crystal, case, method, "min. d(H–Ir), adsorbate H to surface Ir [Å]"
atomic hydrogen adsorbed on the clean (111) facet of Ir, coverage 0.98 per nm², rev-vdW-DF2, 1.60